{"formula": "IrCoCuSi", "sg": "F-43m", "case": "Au substituting for Cu, 1 in 8", "xc": "HSE06", "ΔE_sub [eV]": 2.25}
{"formula": "ordered Sn0.8Ge0.2Te", "sg": "I4", "case": "(110) surface, thickness t = 13.9 Å", "xc": "r²SCAN+SOC", "E_vac − E_CBM [eV]": 3.58}
{"formula": "Fe2Co5Ge", "sg": "Pbam", "case": "(100) surface, thickness t = 12.2 Å", "xc": "PBEsol", "surface energy γ [J m⁻²]": 2.67}
{"formula": "Ti3Al", "sg": "P63/mmc", "case": "magnesium-on-titanium substitution (Mg(Ti)), sublattice concentration 1/18", "xc": "LDA", "remark": "doubtful: it includes the strain energy of another functional's geometry", "ΔE_sub [eV]": 0.92}
{"formula": "Hf3N4", "sg": "Pnma", "xc": "LDA", "remark": "doubtful: it includes the strain energy of another functional's geometry", "ΔH_f [eV/atom]": -2.04}
{"formula": "La3Si2N3O4", "sg": "I-4m2", "case": "neutral hydrogen interstitial (H(i)), 48 atoms per supercell, pure elements as reference", "xc": "PET-OMAD-S (machine-learned potential)", "formation energy [eV]": -0.18}
{"formula": "Mo2CoNi4Cu", "sg": "P4/mmm", "xc": "PBEsol", "a-axis length [Å]": 3.602, "c-axis lattice parameter [Å]": 7.201, "density [g cm⁻³]": 9.762, "mean nearest-neighbour distance [Å]": 2.541, "average bond length from Mo to its 12 closest atoms [Å]": 2.546}
{"formula": "Ti2Co", "sg": "I4/mmm", "xc": "PBEsol+SOC", "total magnetic moment per atom [μB/atom]": 0.06}
{"formula": "Pb5HgTe6", "sg": "C2/m", "case": "neutral Te vacancy (site 1 of 2), 36-atom cell, from the pure elements", "xc": "PBEsol", "remark": "doubtful: the cell's symmetry or starting geometry may have kept it from a lower structure", "formation energy [eV]": 0.83}
{"formula": "PtB", "sg": "P-3m1", "case": "(11-20) surface, thickness t = 4.6 Å", "xc": "r2SCAN", "remark": "doubtful", "work function φ [eV]": 5.24}
{"formula": "Hf2S", "sg": "P63/mmc", "case": "(11-20) surface, thickness t = 5.0 Å", "xc": "BEEF-vdW", "density of electronic states g(E) within roughly 0.2 eV on either side of the Fermi level [states/eV per atom]": 1.138}
{"formula": "Tl2MnGeCl6", "sg": "R-3", "case": "neutral Ge-on-Tl antisite, 30-atom cell, from the pure elements", "xc": "PBEsol", "remark": "not the ground state", "formation energy [eV]": 2.71}
{"formula": "CoCu2", "sg": "P-6m2", "case": "(11-20) surface, thickness t = 6.2 Å", "xc": "HSEsol", "work function φ [eV]": 4.37}
{"formula": "Ag9Cu", "sg": "P4/m", "xc": "r²SCAN+SOC", "density of electronic states g(E) within roughly 0.2 eV on either side of the Fermi level [states/eV per atom]": 0.261}
{"formula": "CaRh2In", "sg": "R-3m", "xc": "PBEsol", "V/N [Å³/atom]": 21.8}
{"formula": "Mg5Rh6Te", "sg": "Cmmm", "case": "(010) surface, 13.1 Å film", "xc": "PBEsol", "work function φ [eV]": 4.23}